Crystal	Space group	System	Theory	Remark	Result
Au2Ta3	I4/mmm, #139	(001) facet, 7.6 Å film	r2SCAN+SOC	-	calculated Eg 0.0 eV
Co4Rh3	R3m, #160	-	r2SCAN	-	net magnetization 1.4 μB/atom
Cs3AuO (cesium auride oxide)	P6_3/mmc, #194	-	r2SCAN	-	C44 0.50 GPa; Poisson's ratio νH in the Hill approximation 0.364
CrMnV3	Cmcm, #63	(001) facet, 8.1 Å film	r2SCAN+rVV10	-	γ_surf 3.5 J/m2
Zr4RuRh	P4/mmm	(101) surface, 15.6 Å film	OFR2	-	calculated Eg 0.0 eV
BaLa2Mg3	P4/mmm, #123	-	r2SCAN	-	a-axis lattice constant 4.072 Å; c lattice constant 12.54 Å; density 3.897 g/cc; average nearest-neighbor distance ⟨dNN⟩ 3.508 Å; shortest interatomic distance d_min 3.446 Å
Y2Ru3RhSi4	P-4m2	neutral Rh-on-Ru antisite (site 3 of 3), 30-atom cell	r2SCAN	-	N(E) within ~0.4 eV of EF 0.403 states/eV per atom
CdO8Sn7	P4mm, #99	-	optB88-vdW	-	N(E) within ~0.4 eV of EF 0.127 states/eV per atom
AsBa2F2SbZn2	P4mm, #99	Ga dopant on a Zn site, 1 in 8	r2SCAN	doubtful	substitutional energy 0.4 eV
AlAuHf	P6_3/mmc, #194	-	PET-OMat-S (machine-learned potential)	-	ΔEf -0.6 eV/atom
NiPtRu2	R3m, #160	(11-20) facet, 4.0 Å film	r2SCAN	-	average nearest-neighbor distance ⟨dNN⟩ 2.475 Å; film thickness measured between the outermost atomic centers 2.691 Å; shortest interatomic distance d_min 2.308 Å
GeNbPt	P-6m2, #187	-	HSE06	-	N(E) within ~0.2 eV of EF 0.548 states/eV per atom; average electron speed at the Fermi level 4.368 10⁵ m/s
BrCsO4	I4_1/amd, #141	(001) facet, 14.8 Å film	r2SCAN+D3(BJ)	-	E_vac − E_CBM 3.3 eV
Se4VZr	P2_1, #4	neutral Zr self-interstitial, 24-atom cell	AM05	-	N(E) within ~0.4 eV of EF 0.475 states/eV per atom; spin polarisation near the Fermi level 39.05 %; total spin moment ms of the cell 5.731 μ_B; maximum site-projected spin moment 1.683 μ_B
Cd2MgSSeTe	C2/c, #15	-	PBEsol	-	ΔEf -0.6 eV/atom
AgPt2Ru3	Cm, #8	-	LDA	-	N(E) within ~0.2 eV of EF 1.125 states/eV per atom